DFT results

At the HISS level, the Li(Ga)–Mg(Ga) complex in wurtzite gallium nitride (P6_3mc, #186) (μ_tot(q = -2) = 1 μB, μ_tot(q = -3) = 0 μB) (remark: the pair isn't bound at some charges; such values missed their lab check) shows a Franck–Condon relaxation energy in charge state -2 after a vertical transition from charge state -3 of 0.82 eV, a Huang–Rhys factor in charge state -2, starting from the geometry of charge state -3 of 18, an effective phonon energy at charge -2, -2/-3 configuration coordinate of 41 meV, a Franck–Condon relaxation energy in charge state -3 after a vertical transition from charge state -2 of 0.89 eV, a Huang–Rhys factor in charge state -3, starting from the geometry of charge state -2 of 17 and an effective phonon energy at charge -3, -2/-3 configuration coordinate of 48 meV. At the r2SCAN ΔSCF on r2SCAN+rVV10 geometries level, a surface Y atom (bonded to 6 O, and to O of the adsorbate; 1.2 Å below the adsorbate-free surface's top heavy atom) beside reacted MoO2Cl2 (split into ClMoO2 (on O and Y) and Cl (on Y)) on surface-hydroxylated bixbyite-structured Y2O3(111) bearing 3.1 bridge-bonded OH per nm² (at a coverage of 0.52/nm²) (remark: its lab check passed, but had no case like this; its calibration, in a metal, may not carry over; other products may be lower; less sure for a transition metal in a compound) shows a BE(Y 3d5/2) relative to E_vac of the surface prior to adsorption (single-line experimental calibration) of 160.33 eV. At the RPBE//r2SCAN+rVV10 level, the reaction Ga(C2H5)2* → GaH(C2H5)* + C2H4(g) (β-hydride elimination; the group's β H atom goes to the Ga atom that bore the alkyl) at the two atoms of one dimer (Ge-Ga(C2H5)2 and Ge-H) on otherwise H-covered Si(001)-2×1, with its top layer of Ge (calculated in a cell of 2.36 square nanometers) (remark: not checked against measurements) shows an energy of the separated products relative to the initial state of 0.96 eV, a ΔE_rxn to the adsorbed products, prior to product desorption of 0.95 eV and a desorption energy of the gas-phase product of 0.01 eV. At the r2SCAN+rVV10 level, Ge(111), with one H on each top Ge atom, after adsorbing 14.4 O per nm² (1.25 nm² cell) (remark: a rebuilt layer, which a real surface needn't reach; from a provisional projection) shows an avg. ICOHP (Ge–Ge back bonds, intact), before modification, surface Ge binding 3 added O of -5.31 eV and an avg. ICOHP (Ge–Ge back bonds, intact), after modification, surface Ge bound to 3 added O of -5.64 eV. At the HSE06-D3(BJ)//r2SCAN+rVV10 level, the ligand transfer F* + HI → I* + HF, which hands I to the added Al atom (originally bonded to 5 F) on α-AlF3(01-12) with one added AlF3 unit (1.92 nm² cell) (remark: r2SCAN+rVV10 missed its lab check on barriers; the barrier may be largely the molecule's release from another site) shows a forward activation barrier starting from the adsorbed reactant of 1.53 eV, a transition state energy with respect to the separated reactants of 0.71 eV and an Ea,rev (from the adsorbed products) of 0.84 eV. At the HISS level, an O vacancy near the interface of Al2O3 on In-terminated InP(001) (1.1 Å into the amorphous Al2O3 from interface 1, the upper cation-terminated (001) face of InP against Al2O3, at a site bonded to 2 Al + 1 In) (remark: one site in one model; shallow levels aren't counted; a lower structure may be missing) shows a most stable defect charge state with the Fermi energy at the valence-band maximum of InP of 2 e and a most stable defect charge when the Fermi energy is at the bottom of the InP conduction band of 0.00 e. At the rev-vdW-DF2 level, subsurface silicon occupying an interstitial position in Pt(111) (2.1 Si atoms/nm², lowest-energy site within 2.15 Å below the surface) (remark: metastable, as a structure with a displaced host atom lies lower) shows a maximum host-atom displacement Δr_max of 0.76 Å and a host-lattice strain energy of 2.60 eV. At the HSE06 on r2SCAN geometries level, a Ga atom (bonded to 4 O; 2.84 Å from the defect) at interstitial H (charge -1; as a hydroxyl; nearest metals Ga at 2.4 Å, Ga at 2.5 Å, Ga at 2.6 Å, Ga at 2.8 Å and Zn at 3.0 Å) in amorphous ternary oxide containing gallium and zinc in a mole ratio of 2 to 1 (remark: such values missed their lab check; a learned potential made the glass; metals trap two of the electrons; includes a lasting rearrangement of the glass) shows a C_Q(⁷¹Ga) of 17.5 MHz. According to ωB97X-D3(BJ), the transition state of the gas-phase protolysis Ru(dmpd)2 + HI → Ru(dmpd)I + Hdmpd (singlet path, step 2 of 2; Hdmpd: 2,4-dimethyl-1,3-pentadiene, dmpd: 2,4-dimethylpentadienyl) has a magnitude of ν_imag of 139 cm-1 and a net charge of the first reactant fragment from Hirshfeld population analysis of 0.53 e. At the HSE level, an O atom (bonded to 2 Ga at 1.83 Å with an angle of 139°; 2.9 Å from the defect's centre; 3.0 Å into the amorphous InGaZnO4 from the interface) at an O vacancy with 2 N in place of 2 O beside it (charge 0; 1.0 Å into the amorphous InGaZnO4 from the interface) in a stack of a-SiO2 on a-InGaZnO4 (remark: one small model of the interface; includes a wider rearrangement of the stack) shows a net charge on O from ground-state IAO population analysis of -0.86 e. At the LAK ΔSCF on r2SCAN geometries level, a Ga atom (with a share of the trapped electrons; neighbours O at 1.85, 1.95 and 1.98 Å; nearest metal In at 2.66 Å; 2.41 Å from the defect) at interstitial H (charge -1; as a hydroxyl; nearest metals Zn at 2.4 Å, Ga at 2.4 Å, In at 2.6 Å, In at 2.8 Å and Zn at 3.0 Å) in amorphous In-Ga-Zn-O (In:Ga:Zn = 2:1:3) (remark: not checked against measurements; a learned potential made the glass; metals trap two of the electrons, and in HSE06 such forms are almost never as stable as charge +1; without the cell's charged background, about 0.2 eV higher per unit of positive charge) shows a ΔEB(Ga 2p) with respect to the pristine-film Ga average of -0.34 eV. According to ωB97M-V/SMD//B3LYP-D4, B–O bond scission via acidic hydrolysis with H3O⁺(aq) in the B(OH)2–OSi(OH)3 cluster model of borosilicate glass (1 M etchant, 2 more waters treated explicitly, associative channel) (remark: this method missed its lab check; probably too high, as the hydronium must stay beside the bond) has a gas-phase electronic energy term in the Gibbs free energy barrier ΔG‡ at 25 °C of -34.3 kJ/mol, a continuum solvation contribution to ΔG‡ at 25 °C of 48.7 kJ/mol, a ZPE contribution to ΔG‡ at 25 °C of -1.0 kJ/mol, a thermal enthalpy correction to ΔG‡ (excluding ZPE) at 25 °C of -1.9 kJ/mol and an entropic component of the activation free energy (−TΔS, 25 °C) of 54.1 kJ/mol. At the HSE level, a Fe(i) center in cubic zinc sulfide shows a nearest-neighbor Fe-S distance (charge state +2) of 2.32 Å, a nearest-neighbor Fe-S distance (charge state +1) of 2.33 Å and a nearest-neighbor Fe-S distance (charge state 0) of 2.22 Å. According to r2SCAN-D4/SMD//B3LYP-D4, Si–O bond cleavage in SiF3-OSi(OH)3 (a cluster model of SiO2) by HF2⁻ in aqueous solution (no added explicit water, 1 mol L⁻¹ etchant, associative reaction path) (remark: this method missed its lab check; with so few waters the separated reactants lie too high, so the etchant seems too reactive) has a Gibbs free energy of the product complex relative to the separated reactants at 25 °C of -54.0 kJ/mol. According to HSE06 on r2SCAN geometries, heavily doped GaAs (F-43m) with 3.12% substitution of As by Cl ([Cl] = 6.9×10²⁰ cm⁻³) (periodic dopants (q = 0, site sym. mm2), undoped r2SCAN cell, w/o SOC) (remark: not checked against measurements) has a valence band edge shift due to doping (lowest split component) of -0.116 eV, a weight of the lowest split VBM level in the spectral function of 59 %, an energy shift upon doping of the second-lowest component of the split valence band maximum of 0.058 eV and a SW of the 2nd-lowest VBM sublevel of 29 %. At the GGA-PBEsol level, a single cobalt adatom on Mo(110) whose surface layer is a quarter Au (remark: the same calculation in r2SCAN+rVV10 missed its lab check on metal adatoms; functionals disagree on its spin; the added element's arrangement is assumed) shows an adatom adsorption energy E_ads (gas-phase atom as zero, negative if bound) of -5.180 eV. At the r²SCAN level, an O vacancy near the interface of orthorhombic HfO2(100) on amorphous Al2O3 (1.0 Å into the amorphous Al2O3 from interface 2, at a site bonded to 2 Al + 1 Hf) (remark: one site in one model; a lower structure may be missing; the same calculation in HSE06 missed its lab check) shows a position of the +2/+1 level above the valence-band top of orthorhombic HfO2 of 2.61 eV. According to DD-r2SCAN, the Be(Si)–Ti(Si) complex in 4H-silicon carbide (on a hexagonal Si lattice site and a quasi-cubic Si lattice site, respectively, total spin moment 1 μB in the -1 charge state and 0 μB in the -2 charge state) has a mass-weighted lattice relaxation ΔQ between the -1 and -2 charge states of 1.19 amu^½ Å and a ΔR_max between charge states -1 and -2 of 0.25 Å. At the DD-PBE0 on HSE06 geometries level, the F(O)–W(Hf) complex in HZO (Pc, #7) (polar orthorhombic phase, Hf and Zr in alternate (001) planes, charge -1, spin 1, on the O site with 2 Hf and 1 Zr at a mean 2.11 Å, about C1 symmetry, nucleus: Zr with 7 O at 2.07 to 2.34 Å and 1 W at 2.81 Å, 2.81 Å from the atom with the most spin) (remark: not checked against measurements) shows a CQ(⁹¹Zr) of 36.6 MHz. According to PBEsol on HSE06 geometries, a Pt(C) center in cubic diamond (carbon) (charge +1, spin 1/2, about C3v symmetry, nucleus: C with 4 C at 1.52 to 1.54 Å, 3.65 Å from the atom with the most spin, mean of 3 alike) has an isotropic HFCC for ¹³C of 6.88 MHz, a ¹³C anisotropic hyperfine parameter b (A∥ = a + 2b) of 1.21 MHz and a Voronoi spin population of the atom of 0.008 electrons. According to HSE, the F(O)–Hf(Zr) complex in monoclinic zirconia (charge 0, spin 1/2, on the O site with 3 Zr at a mean 2.09 Å, about C1 symmetry, nucleus: Zr with 7 O at 2.07 to 2.26 Å, 3.39 Å from the atom with the most spin) (remark: hardly checked against measurements for such a metal; the orbital term is left out, and may be large; the isotropic part lacks core polarization) has a ⁹¹Zr anisotropic hyperfine coupling constant b (A∥ = a + 2b) of 1.01 MHz. At the r2SCAN+rVV10 level, wurtzite ZnO with Li on 8.33% of the cation sites and Y on 8.33% of the cation sites (stress-free, one quasi-random Zn40Li4Y4O48 cell) (remark: this method missed its lab check) shows an ion-clamped dielectric constant perpendicular to c of 4.14 and an ε∞ parallel to c of 4.16. According to r²SCAN, an Al(Zn) center in zinc-blende ZnSe (F-43m, #216) (charge state +1) has an off-center displacement of Al of 0.00 Å. At the harmonic transition-state theory on rev-vdW-DF2 level, the reaction HCOOH* → HCO* + OH* on Ru(0001) precovered with 1.3 dmbd per nm² (1.59 nm² cell, dmbd: 2,3-dimethylbutadiene) (remark: this method missed its lab check on clean surfaces' barriers) shows a log10(kf/s⁻¹) at 200 °C of 10.5, a log10(kf/s⁻¹) at 300 °C of 10.8 and a log10(kf/s⁻¹) at 400 °C of 11.0. According to RPBE, Ar at the coincidence interface of Cu(111) with bcc Ta(110) (solute coverage 1 atom per 0.78 nm², 14:10 coincidence cell, 10.2° rotation, Ta strained 3.1% and -2.7%) (remark: the same calculation in r2SCAN missed its lab check; an idealized interface, with no sites tried inside the Ta; the conductor would break within itself first) has an effect of solute on work of separation, per solute atom, Rice-Wang (positive = cohesion-enhancing, negative = embrittling), Ta-side fracture surface carrying the solute of -5.09 eV. According to GGA-PBEsol, O atom adsorption on the (110) surface of nickel monoaluminide (Pm-3m, #221) (bulk-terminated stepped (5 4 -1) surface with steps along [1-11] and 10.5 Å wide terraces, O adsorbed at the terrace centre at one atom per 9.9 Å of step, bonded to 1 Al and 2 Ni of the terrace) (remark: not checked against measurements; on a coarse k-mesh; may be a saddle) has a relative energy ΔE with respect to the preferred site in the middle of the terrace of 0.68 eV. At the rev-vdW-DF2 level, a parallel bilayer of H-WTe2 on SnS2 in AbC BcB stacking (stacking sequence read from the bottom up, capital letters denote anions, lattice-matched by strain) (remark: not checked against measurements; rough, as the gap is nearly or fully closed; sensitive to the choice of valence shells) shows an energy relative to AbC AbA stacking of -10.86 meV per unit cell and an interlayer distance between facing atomic planes of 3.131 Å. According to r2SCAN ΔSCF, a metal with a share of the trapped electrons at an O vacancy holding one H (charge -1; with two electrons trapped on metals) in amorphous In-Ga-Zn-O (In:Ga:Zn = 1:3:2) (remark: not checked against measurements; a learned potential made the glass; without the cell's charged background, about 0.2 eV higher per unit of positive charge; some sites may ionize in a larger cell; some sites include a lasting rearrangement of the glass; most sites are probably less stable than at charge +1) has a mean In 3d core-level binding-energy shift over 13 In sites (relative to the In mean in the defect-free film) of -0.50 eV, a lower end of the range of In 3d binding-energy shifts ΔEb at 13 In sites (zero at the In mean of the film without defects) of -1.00 eV, an Eb(In 3d, highest of 13 In sites) − Eb(In 3d, defect-free film mean) of -0.18 eV, an In 3d ⟨ΔEb⟩ over the 5 sites with bonds to 3 O (zero at the mean In binding energy of the film without defects) of -0.56 eV, an In 3d ⟨ΔEb⟩ over the 8 sites with bonds to 4 O (zero at the mean In binding energy of the film without defects) of -0.46 eV and a mean Zn 2p core-level binding-energy shift over 11 Zn sites (relative to the Zn mean in the defect-free film) of -0.14 eV. At the harmonic transition-state theory on r2SCAN+rVV10//rev-vdW-DF2 level, the reaction ZrCp2Cl2* + AlH2* → ZrCp2Cl* + AlH2Cl* on Al-terminated D023-ZrAl3(110) (remark: the same calculation in rev-vdW-DF2 missed its lab check on barriers; the path may rise further; only an estimate, as no saddle converged) shows a common logarithm of the rate constant of the forward reaction in s⁻¹ per site, at 200 °C and unit coverages of 9.3, a common logarithm of the rate constant of the forward reaction in s⁻¹ per site, at 300 °C and unit coverages of 9.8, a common logarithm of the rate constant of the forward reaction in s⁻¹ per site, at 400 °C and unit coverages of 10.2 and a log10 of the reverse rate constant in s⁻¹ at 300 °C, per site at unit coverages of 4.3. At the r²SCAN level, Hf-substituted rutile GeO2 (P42/mnm) ([Hf] = 2.2×10²¹ cm⁻³, 6.25% of Ge sites) (periodically doped with neutral impurities, r2SCAN cell parameters from before doping, excluding SOC) (remark: not checked against measurements) shows a center of gravity of the hafnium d level in the conduction band referenced to the valence band maximum of 5.14 eV, an offset from the valence band maximum to the low-energy edge of the hafnium d resonance in the conduction band of 4.62 eV, an upper limit of the conduction-band Hf d level above the valence band maximum (VBM) of 5.89 eV, a fractional occupation of the Hf d level in the conduction band of 0.0 % and a projection of the conduction-band Hf d level onto the Hf atom of 46 %. According to r²SCAN, a substrate-free layer, 3.95 nm thick, parallel to the (111) plane of rhodium (Fm-3m, #225) (18 atomic layers thick, [10-1] transport at 300 K, states projected onto atom-centered spheres) (remark: magnetic here, unlike the bulk, perhaps spuriously; functionals differ widely on its moments) has a proportion of conductance from surface states in the ballistic limit (weight within 5 Å of the surface exceeding 75%) of 2 %. At the optB86b-vdW level, a bilayer of GaSe-type Ga2SSe (S-Ga-Ga-Se from the bottom) on GaSe midway between AbbA BaaB and AbbA CbbC stacking (stacking sequence read from the bottom up, capital letters denote anions, lattice-matched by strain) (remark: not checked against measurements) shows a potential step (top vacuum minus bottom vacuum) of 249.3 mV.